Computed values

monoclinic ZrO2 [P21/c], Cl on O's site next to La on Zr's site, charge +1, spin 1/2, on the O site with 3 Zr at a mean 2.09 Å, about C1 symmetry, nucleus: Zr with 6 O at 2.04 to 2.23 Å and 1 Cl at 2.60 Å, 4.94 Å from the atom with the most spin / DD-PBE0 on HSE06 geometries (remark: this charge is never the stable one; the isotropic part is numerically unsure by about 3 MHz; the isotropic part lacks core polarization) / ⁹¹Zr Fermi contact term A_iso -8.84 MHz
HfZrO₄ (HZO) [Pc], complex of substitutional Si on the Hf site and a vacancy on the O sublattice, polar orthorhombic phase, Hf and Zr in alternate (001) planes, charge -1, spin 1/2, on the O site with 2 Hf and 1 Zr at a mean 2.11 Å, about C1 symmetry, nucleus: Zr with 7 O at 2.09 to 2.29 Å, 3.12 Å from the atom with the most spin / r²SCAN on HSE06 geometries (remark: the isotropic part is numerically unsure by about 3 MHz; the isotropic part lacks core polarization; in a test radical the isotropic part was over 25% off the all-electron value) / ⁹¹Zr Fermi contact term A_iso 13.2 MHz